Computed values

1. La₂ScGe₂ (Immm, No. 71): r²SCAN 5d orbital population per La atom (occupied states) 2.2, normalized first moment of the occupied La 5d projected density of states about EF -1.72 eV, 4f orbital population per La atom (occupied states) 0.1, normalized first moment of the occupied La 4f projected density of states about EF -1.40 eV, 3d orbital population per Sc atom (occupied states) 1.7, normalized first moment of the occupied Sc 3d projected density of states about EF -1.50 eV
2. YCoGe₂ (Cmcm, No. 63): r²SCAN 4p orbital population per Ge atom (occupied states) 2.9, normalized first moment of the occupied Ge 4p projected density of states about EF -3.50 eV